* rhombohedral InAlS3 in R32, #155: N12-SX calculated band gap Eg 2.6 eV
* SrIrZn2 in R3m: SG4 density of states within about 0.2 eV of the Fermi energy 0.488 states/eV per atom, mean magnitude of the group velocity on the Fermi surface 4.193 10⁵ m/s